r2SCAN run on SrZrSi₂O₇ (P2₁/c, monoclinic) finished: highest infrared-active longitudinal optical mode frequency = 1118 cm^-1
r2SCAN run on CeHf₇O₁₆ (P1̄, triclinic) finished: highest infrared-active longitudinal optical mode frequency = 780 cm^-1